Calculated properties

| crystal | symmetry | system | method | remark | result |
|---|---|---|---|---|---|
| Ga3Rh2Ru | P-3m1 | (10-10) facet, slab thickness = 11.0 Å | r2SCAN meta-GGA | - | electron work function 4.52 eV |
| Mn6PtFe | P-6m2 | - | r2SCAN meta-GGA | doubtful: it includes the strain energy of another functional's geometry | ΔEf 0.40 eV atom⁻¹ |
| NbCs2ClI5 | I4mm | point defect Br_Cl, 1-in-4 replacement | DFT-LDA | doubtful: it includes the strain energy of another functional's geometry | substitutional energy 0.25 eV |
| Ga4InCuO8 | F-43m | neutral point defect Vac_O (next to 1 Cu and 3 Ga), 28-atom cell, μi = μi(pure element) | DFT (PBEsol) | - | E_form 4.13 eV |
| NiPd6Co2 | Fmmm | - | r2SCAN meta-GGA | - | magnetic moment per atom 0.77 μ_B/atom |
| InZn2Hf3 | - | (101)-oriented slab, ~12 Å slab cut parallel to {301} of the tetragonal parent structure, with Cu occupying the outermost Zn sites | DFT (PBEsol) | - | average nearest-neighbour interatomic distance 2.816 Å; thickness d from the bottommost to the topmost atom 10.23 Å; dNN between a substituted site and the rest of the film 2.696 Å |
| GaInSeTe | P63mc | point defect Zn_In, 1-in-8 replacement | rVV10 | doubtful: the moment doesn't fit the electron count, so bands are partly filled on this k-mesh | total spin moment per cell 0.532 μB; largest atomic spin magnetic moment 0.026 μB |
| CuIrZr | Cmcm | (100) facet, slab thickness = 6.3 Å | HSE06 hybrid DFT | - | electron work function 4.36 eV |
| Ga5In3As7Sb | P1 | point defect Si_In (next to 4 As), 1-in-6 replacement | HSE06 hybrid DFT | - | calculated HOMO-LUMO gap 0.000 eV |
| GaCo5Mn6 | Cmmm | (010) facet, slab thickness = 18.1 Å | r2SCAN meta-GGA | - | surface energy γ 2.46 J m-2 |
| PdF4 | Cmce | sheet, 1 layer | r2SCAN+D3(BJ) | - | calculated E_gap 0.00 eV |
| RuTiK2O6 | Fm-3m | neutral point defect Ru_Ti, 40 atoms per supercell | PBEsol+DMFT | - | largest persistent d-electron local moment in the paramagnet 0.755 μB; highest instantaneous on-site magnetic moment of the d electrons 1.836 μB |
| In7N3P3As | Cm | - | OFR2 | - | electronic density of states near the Fermi level (within about 0.4 eV) 0.049 states/eV per atom |
| Pt3SrP | Pm | neutral point defect Sr_Pt (12-fold site), 30-atom cell, μi = μi(pure element) | r2SCAN+rVV10 | - | E_form 0.68 eV |
| Mg4Se3O | Pm-3m | - | DFT (PBEsol) | - | optical absorption threshold at 10 per micron 3.179 eV; reflectance at 589 nm 21.55 %; refractive index at 589 nm 2.731; k (589 nm) 0.071; refractive index at 193 nm 2.136; k (193 nm) 2.323 |
| InCdAsS | R3m | - | HSE06 hybrid DFT | - | ΔEf -0.55 eV atom⁻¹ |